According to HSE, hashemite (CrBaO4) has a median energy of the optical transitions of 7.877 eV. At the MS-PBEl level, MgCa4SrSe6 (C2/m) shows a median energy of the optical transitions of 6.253 eV. According to SCAN+rVV10, MgSiO3 post-perovskite ((001) biaxial strain, ε_∥ = -3%, ε_⊥ = 0) has a median energy of the optical transitions of 15.19 eV. According to GGA-PBEsol, Mg3BN3 (P4/mmm) (+1% biaxial strain in the (001) plane) has a median energy of the optical transitions of 5.948 eV, an energy relative to the unstrained cell of 1.727 meV/atom and a mean in-plane stress, positive in tension of 2.696 GPa. According to GGA-PBEsol, HfSiC2 (R3m) has a median energy of the optical transitions of 4.030 eV. According to SOGGA11, Zr2N2Te (Immm) (+3% biaxial strain parallel to (001)) has a median energy of the optical transitions of 3.818 eV, an energy relative to the unstrained cell of 22.02 meV/atom and a mean in-plane stress, positive in tension of 6.041 GPa. According to rev-vdW-DF2, alpha-V2O5 (Pmmn) has a median energy of the optical transitions of 4.817 eV. According to rev-vdW-DF2, B2PN (Amm2) has a median energy of the optical transitions of 3.362 eV.